DFT results

compound; space group; theory; result
ScNbFe4; F-43m; DFT (r2SCAN); "Fermi-level DOS projected onto Sc 3d orbitals (per eV per Sc atom) 0.52; Fermi-level DOS projected onto Nb 4d orbitals (per eV per Nb atom) 0.87; Fermi-level DOS projected onto Fe 3d orbitals (per eV per Fe atom) 0.48"
Ca2MnGa3; Cmcm; DFT (r2SCAN); "Fermi-level DOS projected onto Ca 3d orbitals (per eV per Ca atom) 0.27; Fermi-level DOS projected onto Mn 3d orbitals (per eV per Mn atom) 0.31; Fermi-level DOS projected onto Ga 4s orbitals (per eV per Ga atom) 0.037; Fermi-level DOS projected onto Ga 4p orbitals (per eV per Ga atom) 0.25"
ScFeSi2; Pbam; DFT (r2SCAN); "Fermi-level DOS projected onto Sc 3d orbitals (per eV per Sc atom) 0.52; Fermi-level DOS projected onto Fe 3d orbitals (per eV per Fe atom) 0.78; Fermi-level DOS projected onto Si 3p orbitals (per eV per Si atom) 0.18"
La6Ag5Al; Cmmm; DFT (r2SCAN); "Fermi-level DOS projected onto La 5d orbitals (per eV per La atom) 1.16; Fermi-level DOS projected onto La 4f orbitals (per eV per La atom) 0.11; Fermi-level DOS projected onto Ag 4d orbitals (per eV per Ag atom) 0.076; Fermi-level DOS projected onto Al 3p orbitals (per eV per Al atom) 0.40"
Zr2MnIr; P4/mmm; DFT (r2SCAN); "Fermi-level DOS projected onto Zr 4d orbitals (per eV per Zr atom) 0.71; Fermi-level DOS projected onto Mn 3d orbitals (per eV per Mn atom) 0.96; Fermi-level DOS projected onto Ir 5d orbitals (per eV per Ir atom) 0.35"
K8At3Br4; C2/m; r²SCAN+rVV10; "Fermi-level DOS projected onto At 6p orbitals (per eV per At atom) 0.019; Fermi-level DOS projected onto Br 4p orbitals (per eV per Br atom) 0.009"
AgZrTiS4; Imm2; DFT (r2SCAN); "Fermi-level DOS projected onto Ag 4d orbitals (per eV per Ag atom) 0.021; Fermi-level DOS projected onto Zr 4d orbitals (per eV per Zr atom) 0.52; Fermi-level DOS projected onto Ti 3d orbitals (per eV per Ti atom) 1.28; Fermi-level DOS projected onto S 3p orbitals (per eV per S atom) 0.056"
LaMgPt2Si2; P-3m1; DFT (r2SCAN); "Fermi-level DOS projected onto La 5d orbitals (per eV per La atom) 0.77; Fermi-level DOS projected onto La 4f orbitals (per eV per La atom) 0.090; Fermi-level DOS projected onto Pt 5d orbitals (per eV per Pt atom) 0.25; Fermi-level DOS projected onto Si 3p orbitals (per eV per Si atom) 0.49"